Simulation summary

When EuAgP₄O₁₂ (space group P2₁/c) is calculated with r2SCAN, the electrons per atom (filled shells, Ag 4d) is 9.9, the band centre from the valence band top (filled shells, Ag 4d) is -0.92 eV, the electrons per atom (filled shells, Eu 5d) is 1.1, the band centre from the valence band top (filled shells, Eu 5d) is -4.58 eV, the electrons per atom (filled shells, Eu 4f) is 6.2 and the band centre from the valence band top (filled shells, Eu 4f) is -1.26 eV.
When SrTiO3 (space group P4mm) is calculated with r2SCAN, the quadrupole coupling size (Ti) is 1.67 MHz and the highest NQR line (Ti) is 0.358 MHz.
When Hf₅ZrC₆ (space group C2/m) is calculated with r2SCAN, the formation energy is -1.07 eV/atom.
We ran r²SCAN+rVV10 on Rb2AuSbBr6 (space group P1) and found that its mean Bader basin volume (Rb) is 30.4 Å³, its mean Bader basin volume (Au) is 30.0 Å³, its mean Bader basin volume (Sb) is 20.8 Å³ and its mean Bader basin volume (Br) is 39.8 Å³.
When HfZrCo2 (space group P4/mmm) is calculated with r2SCAN, the states at Fermi level with spin-orbit coupling is 0.45 per eV per atom and the cohesive energy with spin-orbit coupling is 5.59 eV/atom.
When SrCaV₂O₆ (space group Pmc2₁) is calculated with r²SCAN+U shifted to the HSE06 gap, the calculated onset above band gap is 0.19 eV, the onset of direct absorption at 10 per μm is 2.59 eV, the direct absorption at 589 nm is 5.1 per μm and the efficiency of an ideal solar cell 0.5 μm thick by direct absorption is 23.9 %.
When CaPtSi (space group Pnma) is calculated with r2SCAN, the shear modulus is 42.2 GPa, the Young's modulus is 112 GPa, the Poisson ratio is 0.33, the density is 7.82 g/cm³, the hydrostatic bulk modulus is 110 GPa and the universal anisotropy index is 0.28.
We ran r2SCAN on YPdIn (space group P-62m) and found that its electrons per atom (filled shells, In 5p) is 2.3 and its band centre from the Fermi level (filled shells, In 5p) is -2.31 eV.